Simulation summary

We ran PBE on Ni$_2$PdCo$_2$ in R$\bar{3}$m and found that its total magnetic moment per atom is 1.01 Bohr magnetons per atom.
When Mn$_2$EuC$_2$ in Fddd is calculated with PBE+U, the total magnetic moment per atom is 1.03 Bohr magnetons per atom.
When CrWO$_4$ in Immm (under +1.5% shear between [001] and [010]) is calculated with PBE, the total magnetic moment per atom is 0.00 Bohr magnetons per atom.
We ran PBE on Mo4AlSe8 in F-43m (started as F-43m) and found that its total magnetic moment per atom is 0.07 Bohr magnetons per atom.
We ran vdW-DF-cx on TiRuSr$_2$O$_6$ in P4/mmm (under 8 GPa pressure) (remark: doubtful) and found that its total magnetic moment per atom is 0.04 Bohr magnetons per atom.
When Ni$_7$Cu in Fm$\bar{3}$m is calculated with PBEsol, the total magnetic moment per atom is 0.48 Bohr magnetons per atom.
When FeSe in Cmme (+2.4% (001) biaxial strain, out-of-plane dimension fixed) is calculated with LDA, the total magnetic moment per atom is 0.00 Bohr magnetons per atom.
When NbRuBa$_2$O$_6$ in P4/mmm (under 7.5 GPa pressure) is calculated with HSEsol, the total magnetic moment per atom is 0.11 Bohr magnetons per atom.
We ran PBEsol on beta-MnO2 in P42/mnm (+2% uniaxial strain along [001], other dimensions held) and found that its total magnetic moment per atom is 0.00 Bohr magnetons per atom.
We ran LDA on NiPdCoMn in Pmmm (-2% equibiaxial strain in (100)) and found that its total magnetic moment per atom is 1.34 Bohr magnetons per atom.
We ran r2SCAN on MnCuCs$_3$O$_4$ in Cmcm and found that its total magnetic moment per atom is 0.45 Bohr magnetons per atom.
We ran revTPSS on NiCo$_2$Fe in P4/mmm and found that its total magnetic moment per atom is 1.64 Bohr magnetons per atom.
We ran PBE on MnCoNi2 in Pmmm (+0.75% uniaxial strain along [010]) and found that its total magnetic moment per atom is 1.54 Bohr magnetons per atom.
When MoReTe4 in P-6m2 is calculated with TPSS, the total magnetic moment per atom is 0.12 Bohr magnetons per atom.
When BaCaCr2O6 in P4/mmm, #123 (-3% biaxial strain in the (001) plane, other dimensions held) is calculated with PBEsol (remark: not the ground state; doubtful), the total magnetic moment per atom is 0.26 Bohr magnetons per atom.
When V$_2$MoNbO$_8$ in Pmmm (+1.6% equibiaxial strain in (001)) is calculated with PBEsol, the total magnetic moment per atom is 0.33 Bohr magnetons per atom.
When Pd$_5$Ni$_4$Co in P$\bar{6}$m2 (lattice fixed to that of CoNi$_4$Cu$_5$) is calculated with PBEsol, the total magnetic moment per atom is 0.59 Bohr magnetons per atom.
When InNi$_4$Mn$_2$Sb in R$\bar{3}$m is calculated with PBE, the total magnetic moment per atom is 1.04 Bohr magnetons per atom.
When Bi2FeAlO6 in R-3 (+2% biaxial strain in the (0001) plane, other dimensions held) is calculated with LDA+U, the total magnetic moment per atom is 0.50 Bohr magnetons per atom.
When Ni$_3$Co$_4$Mn in P$\bar{4}$m2 is calculated with revTPSS, the total magnetic moment per atom is 1.50 Bohr magnetons per atom.
We ran AM05 on LiPt2CuO6 in R32 and found that its total magnetic moment per atom is 0.00 Bohr magnetons per atom.
When Pd$_3$Co in P4/mmm (under 4 GPa pressure) is calculated with PBEsol, the total magnetic moment per atom is 0.70 Bohr magnetons per atom. In experiments on Pd3Co (phase not stated) at ambient pressure, the saturation moment per atom is 0.85 μB (extrapolated to 0 K and infinite field, magnetic induction).
We ran WC on WVN$_2$ in R$\bar{3}$m (lattice fixed to that of TiWN$_2$) and found that its total magnetic moment per atom is 0.00 Bohr magnetons per atom.
We ran AM05 on NiCo$_2$Fe$_3$ in P4/mmm (-2.4% equibiaxial strain in (001)) and found that its total magnetic moment per atom is 2.03 Bohr magnetons per atom.
We ran LDA on CoMgO$_2$ in Pmmm (+1% equibiaxial strain in (100)) and found that its total magnetic moment per atom is 0.00 Bohr magnetons per atom.
We ran PBEsol on Sn$_2$Co$_3$ in R$\bar{3}$m (+1.5% equibiaxial strain in (0001)) and found that its total magnetic moment per atom is 0.25 Bohr magnetons per atom.
We ran r2SCAN on AlFe$_2$Mo in I4/mmm (-4.5% (001) biaxial strain, out-of-plane dimension fixed) and found that its total magnetic moment per atom is 0.00 Bohr magnetons per atom.
When Ru$_2$PbCaO$_6$ in I$\bar{4}$2m (lattice fixed to that of SrPbRu$_2$O$_6$) is calculated with r2SCAN, the total magnetic moment per atom is 0.40 Bohr magnetons per atom.
When ZrFe4Al8 in I4/mmm (spins alternating (110) planes) is calculated with PBEsol, the total magnetic moment per atom is 0.00 Bohr magnetons per atom.
We ran vdW-DF-cx on Ni$_3$Co in Cmmm (-1% equibiaxial strain in (001)) and found that its total magnetic moment per atom is 0.87 Bohr magnetons per atom. Experiment gives unstrained Ni3Co (Fm-3m) a saturation moment per atom of 0.9 μB (extrapolated to 0 K and infinite field, magnetic induction).
When Re$_2$Sn$_2$SeTe$_7$ in P3m1 is calculated with rVV10 (remark: doubtful), the total magnetic moment per atom is 0.05 Bohr magnetons per atom.
When rock-salt MnTe in Fm$\bar{3}$m is calculated with LDA (VWN) (remark: not the ground state), the total magnetic moment per atom is 2.20 Bohr magnetons per atom.